hafnium-doped Ga2O3 in the α (R-3c) phase (Hf on 6.25% of Ga sites, 2.6×10²¹ Hf atoms per cm³) (neutral dopants in a periodic supercell, undoped r2SCAN lattice parameters, without SOC) was studied in TASK on r²SCAN geometries (remark: the same calculation in HSE06 missed its lab check), where its calculated change in the band gap on doping (between the host-like band edges) equals 0.197 eV. Within r2SCAN, amorphous W39Si23N38 with one W atom replaced by B (site-averaged) (remark: not checked against measurements; a learned potential made the glass) is found to have a substitution energy (against bulk B and bulk W) of 0.58 eV. Within r²SCAN+rVV10, the reaction ZrI3* + F* + HI(g) → ZrI4* + HF(g) at a top Zr atom (originally bonded to 6 F) on (-111) face of β-ZrF4 (simulation cell with a 1.80 nm² cross-section parallel to the surface) (remark: not checked against measurements) is found to have a reaction energy of the ligand's uptake of 1.13 eV. the reaction Ti(N(CH3)2)2Cl2* → Ti(N(CH3)2)Cl2* + N(CH3)2* on Si-terminated C54-TiSi2(111) precovered with 8.8 Si per nm² (1.36 nm² cell) was studied in optB88-vdW//rev-vdW-DF2 (remark: the same calculation in rev-vdW-DF2 missed its lab check on clean surfaces' barriers; DFT didn't follow the whole path), where its activation barrier from the adsorbed reactant equals 0.31 eV and its energy of the transition state relative to the gas-phase reactant equals -0.66 eV.